transition-state theory on ωB97M-V//r2SCAN+rVV10 predicts that H2 adsorbed on a full inhibitor layer of octylphosphonic acid (bound by OctPO3H2 + OH* → PC8H18O3* + H2O; 0.7 per nm²) on methylated a-SiO2 (SiOCH model) with 2.8 Si-CH3 and 1.4 OH per nm² (cell footprint 1.45 nm², gas pressure set to 10 Pa) (remark: r2SCAN+rVV10 missed its lab check on layers' densities and losses; one patch of a glass that a learned potential made; the slab may have a lower form) has a base-10 logarithm of the equilibrium fractional coverage of the intact adsorbate at 250 °C, without reactions of -7.0.
transition-state theory on r2SCAN+rVV10 predicts that tricarbonyl(trimethylenemethane)ruthenium adsorbed on a full inhibitor layer of butyltrihydroxysilane (bound by Si(nBu)(OH)3 + NH2* → SiC4H11O3* + NH3; 3.4 per nm²) on a-Si3N4 surface bearing 4.3 NH2 groups and 4.3 NH groups per nm² (cell footprint 1.16 nm², gas pressure set to 10 Pa) (remark: not checked against measurements; one patch of a glass that a learned potential made; the slab has a lower form; with estimated vibrations) has a base-10 logarithm of the equilibrium fractional coverage of the intact adsorbate at 250 °C, without reactions of -9.2.
transition-state theory on rev-vdW-DF2//r2SCAN+rVV10 predicts that MoCl5 adsorbed on a full inhibitor layer of pyridine (bound by pyridine → C5H4N* + ½ H2; 4.6 per nm²), less one molecule per cell, on bare Mo(110) (1.54 nm² cell, gas at 10 Pa) (remark: not checked against measurements; the adsorbed precursor is ionized, so this holds only at about one per cell; with estimated vibrations) has a base-10 logarithm of the equilibrium fractional coverage of the intact adsorbate at 400 °C, without reactions of 0.0.
transition-state theory on ωB97M-V//r2SCAN+rVV10 gives Mo(CO)6 adsorbed on a full inhibitor layer of butyltrihydroxysilane (bound by Si(nBu)(OH)3 + OH* → SiC4H11O3* + H2O; 3.6 per nm²), less one molecule per cell, on amorphous Al2O3 with 7.2 OH per nm² (1.11 nm² cell, gas at 10 Pa) (remark: not checked against measurements; one patch of a glass that a learned potential made; the reference layer relaxed to a lower form; the slab has a lower form; with estimated vibrations) a base-10 logarithm of the equilibrium fractional coverage of the intact adsorbate at 250 °C, without reactions of -5.6.
transition-state theory on r2SCAN+rVV10 predicts that NH3 adsorbed on a full inhibitor layer of acetic acid (bound by AcOH → C2H3O2* + ½ H2; 7.4 per nm²) on clean W(110) (cell footprint 1.48 nm², gas pressure set to 10 Pa) (remark: this method missed its lab check on layers' densities and losses) has a base-10 logarithm of the equilibrium fractional coverage of the intact adsorbate at 250 °C, without reactions of -7.8.
transition-state theory on rev-vdW-DF2//r2SCAN+rVV10 predicts that tetraisopropoxohafnium adsorbed on a full inhibitor layer of (dimethylamino)trimethylsilane (bound by SiMe3(NMe2) → SiC5H14N* + ½ H2; 1.9 per nm²) on clean Ru(0001) (cell footprint 1.57 nm², gas pressure set to 10 Pa) (remark: not checked against measurements; with estimated vibrations) has a base-10 logarithm of the equilibrium fractional coverage of the intact adsorbate at 250 °C, without reactions of -15.0.
transition-state theory on r2SCAN+rVV10 gives bis(cyclopentadienyl)ruthenium adsorbed on a full inhibitor layer of 3-hexyne (bound by hexyne → C6H9* + ½ H2; 2.7 per nm²) on clean Cu(111) (cell footprint 1.48 nm², gas pressure set to 10 Pa) (remark: not checked against measurements; with estimated vibrations) a base-10 logarithm of the equilibrium fractional coverage of the intact adsorbate at 250 °C, without reactions of -7.4.
transition-state theory on optB88-vdW//r2SCAN+rVV10 predicts that chlorotrimethylsilane adsorbed on amorphous HfO2 with 6.7 OH per nm² (1.19 nm² cell, gas at 10 Pa) (remark: not checked against measurements; one patch of a glass that a learned potential made) has a base-10 logarithm of the equilibrium fractional coverage of the intact adsorbate at 250 °C, without reactions of -4.0.